Simulation summary

| crystal | case | theory | remark | thermodynamically stable charge state with EF at the 4H-SiC valence band maximum [e] | defect charge state with the Fermi level at the conduction band edge of 4H-SiC [e] |
|---|---|---|---|---|---|
| interstitial H near the interface between nitrided SiO₂ and the polar faces of 4H-SiC | 1.0 Å into the 4H-SiC from interface 1, the Si face, (0001), of 4H-SiC against nitrided SiO2, bonded to 1 C + 1 Si at charge +1, bonded to 2 Si at charge -1 | HISS | one site in one model; shallow levels aren't counted; its depth differs with its charge | 1 | -1 |